At the ωB97M-V//r2SCAN+rVV10 level, the reaction [C4H9S]* + HfI4 → I* + [C4H9S]HfI3 at a full inhibitor layer of butanethiol (bound by BuSH + OH* → C4H9S* + H2O; 3.3 per nm²), less one molecule per cell, on a-HfO₂ with a surface OH coverage of 6.7 per nm² (1.19 nm² supercell) (remark: not checked against measurements; one patch of a glass that a learned potential made) shows a reaction energy (from the separated reactants to the separated products) of 0.17 eV.
According to r2SCAN+rVV10, the reaction [C5H4N]* + Ru(chd)(CO)3 → [C5H4N]Ru(chd)(CO)2* + CO (Ru(chd)(CO)3 = tricarbonyl(1,3-cyclohexadiene)ruthenium) at a full inhibitor layer of pyridine (bound by pyridine → C5H4N* + ½ H2; 4.5 per nm²), less one molecule per cell, on bare TiN(100) (1.78 nm² cell) (remark: not checked against measurements; a spectator ligand has slipped on or left its metal; other bonds change too) has a reaction energy (from the separated reactants to the adsorbed products) of 0.76 eV and a reaction energy (from the separated reactants to the separated products) of 0.91 eV.